Simulation summary

compound; symmetry; case; theory; remark; result
CdZn3Hg2S5Se; Cm; +2.4% isotropic strain within the (001) plane; PBEsol; -; "strain-induced change in total energy 8.869 meV per atom; avg. in-plane stress (+ = tension) 2.608 GPa"
Y2ZnIn; Amm2; -; HSE06; -; "D(E) averaged from about 0.2 eV below to about 0.2 eV above EF 0.588 states/eV per atom; mean magnitude of the group velocity on the Fermi surface 3.930 10⁵ m/s"
ScRhTe; F-43m; +0.75% isotropic strain within the (001) plane; HSE06; -; computed band gap Eg 0.98 eV
RhNiAg4; Pmmm; -; SevenNet-0 (machine-learned potential); -; E_form 0.23 eV/atom
TmBi2Se4Br; P4/mmm; -; PBEsol; -; "crystal density 7.203 g/cm3; mean nearest-neighbour distance 2.951 angstrom; unit cell dimension a 4.786 angstrom; unit cell dimension c 9.891 angstrom; mean distance between the selenium site and the 4 closest atoms 2.877 angstrom"
Sc8Zr2ZnHg; I4/mmm; -; HSE12s; -; computed band gap Eg 0.00 eV
In2BiTe; R-3m; -; HSE06; -; "elastic stiffness coefficient c13 38.13 GPa; elastic stiffness coefficient c33 69.33 GPa; elastic stiffness coefficient c44 24.87 GPa; Voigt-Reuss-Hill Poisson ratio ν_VRH 0.328; vL (polycrystal) 3.049 km/s; transverse sound velocity vt of the polycrystalline aggregate 1.542 km/s"
Pb3CdS4; C2/m; -; PET-OMAD-S (machine-learned potential); without LO-TO splitting; maximum zone-center phonon frequency (no LO-TO splitting) 244 cm⁻¹